DFT results

Task: estimate the DFT-LDA result for Cs4IF3 (Pm-3m, No. 221).
Answer: shear sound speed (polycrystalline) 1.360 km/s and θD from elastic constants 138.3 K

Task: estimate the GGA-PBEsol result for Ca3Al2GaSi2TaO14 (C2).
Answer: shear sound speed (polycrystalline) 3.158 km/s and θD from elastic constants 461.0 K

Q: What does GGA-PBEsol give for Ca2AlIn3O8 (Pm)?
A: The shear sound speed (polycrystalline) is 2.824 km/s and the θD from elastic constants is 402.1 K.

Q: What does GGA-PBEsol give for Ag2InGaSSe3 (P1)?
A: The shear sound speed (polycrystalline) is 1.716 km/s and the θD from elastic constants is 197.2 K.

Task: estimate the r2SCAN meta-GGA result for BaSrZnAs2 (Cmc21, No. 36).
Answer: shear sound speed (polycrystalline) 2.239 km/s and θD from elastic constants 241.3 K

Task: estimate the PET-OMAD-S (machine-learned potential) result for Sr2TlInCl2Br4 (Pm).
Answer: shear sound speed (polycrystalline) 1.194 km/s and θD from elastic constants 124.1 K

Q: What does GGA-PBEsol give for Al5N3PAs (Imm2, No. 44)?
A: The shear sound speed (polycrystalline) is 4.244 km/s and the θD from elastic constants is 585.1 K.

Task: estimate the BEEF-vdW result for GaAl2As2Sb (Imm2, No. 44).
Answer: shear sound speed (polycrystalline) 2.911 km/s and θD from elastic constants 324.9 K

Task: estimate the SevenNet-l3i5 (machine-learned potential) result for Co2Al2SiGe (Imma).
Answer: shear sound speed (polycrystalline) 2.475 km/s and θD from elastic constants 346.3 K

Task: estimate the SevenNet-0 (machine-learned potential) result for Nb2TaV3 (R-3m, No. 166).
Answer: shear sound speed (polycrystalline) 2.111 km/s and θD from elastic constants 281.6 K

Task: estimate the GGA-PBEsol result for SrRuCdH6 (Cm) (remark: doubtful: it relaxed to a cell whose proportions differ from the given one's by over 8%).
Answer: shear sound speed (polycrystalline) 2.242 km/s and θD from elastic constants 335.4 K

Task: estimate the HISS result for WRuNi2 (I4/mmm, No. 139).
Answer: shear sound speed (polycrystalline) 3.043 km/s and θD from elastic constants 441.0 K

Q: What does GGA-PBEsol give for Cs2CaI3Cl (Immm, No. 71)?
A: The shear sound speed (polycrystalline) is 1.224 km/s and the θD from elastic constants is 115.4 K.

Task: estimate the PET-OMat-S (machine-learned potential) result for Mg3CdHg2Se2Te4 (P1, No. 1).
Answer: shear sound speed (polycrystalline) 1.609 km/s and θD from elastic constants 167.6 K

Task: estimate the HSE06 hybrid DFT result for ScRhPtAu (Pmmm, No. 47).
Answer: shear sound speed (polycrystalline) 2.434 km/s and θD from elastic constants 321.9 K

Task: estimate the GGA-PBEsol result for RuRh (P4/mmm, No. 123).
Answer: shear sound speed (polycrystalline) 4.006 km/s and θD from elastic constants 556.7 K

Q: What does MACE-MPA-0+D3(BJ) (machine-learned potential) give for Cs3AgAuI (I4/mmm, No. 139)?
A: The shear sound speed (polycrystalline) is 1.146 km/s and the θD from elastic constants is 109.0 K.

Q: What does GGA-PBEsol give for AgPt3Cu2Al2 (Fmmm)?
A: The shear sound speed (polycrystalline) is 2.431 km/s and the θD from elastic constants is 337.8 K.

Task: estimate the PET-OMAD-S (machine-learned potential) result for La3Zn3SiGe2 (R32, No. 155).
Answer: shear sound speed (polycrystalline) 2.635 km/s and θD from elastic constants 310.1 K

Task: estimate the PET-MAD-S 1.6 (machine-learned potential) result for YAgTeSe (Cmm2, No. 35).
Answer: shear sound speed (polycrystalline) 1.944 km/s and θD from elastic constants 215.2 K

Q: What does GGA-PBEsol give for SrSn2SbAs (C2/m, No. 12)?
A: The shear sound speed (polycrystalline) is 2.181 km/s and the θD from elastic constants is 233.2 K.

Task: estimate the GGA-PBEsol result for Sc2Ga3AlN6 (Cmmm, No. 65).
Answer: shear sound speed (polycrystalline) 5.043 km/s and θD from elastic constants 773.5 K

Task: estimate the GGA-PBEsol result for Mg3NiSc4 (Im-3m, No. 229).
Answer: shear sound speed (polycrystalline) 3.282 km/s and θD from elastic constants 398.4 K

Task: estimate the GGA-PBEsol result for Al5P2As2Sb (Imm2, No. 44).
Answer: shear sound speed (polycrystalline) 3.381 km/s and θD from elastic constants 393.9 K

Task: estimate the GGA-PBEsol result for ordered AlP0.875As0.125 (R3m, No. 160).
Answer: shear sound speed (polycrystalline) 4.204 km/s and θD from elastic constants 507.2 K

Q: What does GGA-PBEsol give for CuAgGa2Br8 (C2, No. 5)?
A: The shear sound speed (polycrystalline) is 1.039 km/s and the θD from elastic constants is 109.5 K.

Q: What does GGA-PBEsol give for LiNaAg2I4 (I-42m, No. 121)?
A: The shear sound speed (polycrystalline) is 0.903 km/s and the θD from elastic constants is 93.02 K.

Task: estimate the PET-MAD-S 1.6+D3(BJ) (machine-learned potential) result for AuCuGa2TeSe3 (Cm, No. 8).
Answer: shear sound speed (polycrystalline) 1.852 km/s and θD from elastic constants 214.4 K

Q: What does GGA-PBEsol give for Cr4Ir3Rh (I4/mmm, No. 139)?
A: The shear sound speed (polycrystalline) is 3.602 km/s and the θD from elastic constants is 511.3 K.

Q: What does HSE06 hybrid DFT give for LiCuZn2 (Immm)?
A: The shear sound speed (polycrystalline) is 2.595 km/s and the θD from elastic constants is 362.0 K.

Task: estimate the PET-OMat-S (machine-learned potential) result for Pb4CdHgS4Se2 (P1, No. 1).
Answer: shear sound speed (polycrystalline) 1.287 km/s and θD from elastic constants 140.4 K

Task: estimate the GGA-PBEsol result for Cd3HgSe2STe (Cm).
Answer: shear sound speed (polycrystalline) 1.525 km/s and θD from elastic constants 166.9 K